crystal	symmetry	system	functional	result
CaHf2Ir2	I4/mmm, tetragonal	-	optB86b-vdW	average DOS within approximately ±0.2 eV of the Fermi level 0.663 states/eV per atom
Fe4MnNi4Pd	P4mm, tetragonal	Pt replacing Fe (Pt_Fe) (site 2 of 4), 25% Pt doping	DFT-PBEsol	lattice constant a 2.597 angstrom; c-axis length 17.67 angstrom; ⟨d⟩ from the doped site to its 12 NNs 2.620 angstrom; change in average atomic volume 4.324 %
AuO8P2Rh	C2/m, monoclinic	-	PBEsol+DMFT	largest local d moment surviving at long times in the paramagnet 0.000 Bohr magnetons; maximum equal-time d-shell moment 1.052 Bohr magnetons
Ni2Si2Zr	I4/mmm, tetragonal	Au replacing Ni (Au_Ni), sublattice concentration 1/10	vdW-DF3-opt1	average DOS within approximately ±0.4 eV of the Fermi level 0.564 states/eV per atom